An O atom (bonded to 3 In and 1 Ga; 3.63 Å from the defect) at interstitial H (charge -1; as a hydroxyl; nearest metals In at 2.5 Å, In at 2.6 Å, In at 2.7 Å, In at 2.7 Å and In at 3.0 Å) in amorphous multicomponent oxide with In, Ga and Zn cations in a mole ratio of 10:1:1 was studied in r2SCAN meta-GGA (remark: such values missed their lab check; a learned potential made the glass; it may ionize in a larger cell; metals trap two of the electrons, and in HSE06 such forms are almost never as stable as charge +1; includes a lasting rearrangement of the glass), where its ¹⁷O quadrupole coupling C_Q (eQV_zz/h) equals -2.58 MHz and its quadrupolar asymmetry equals 0.62.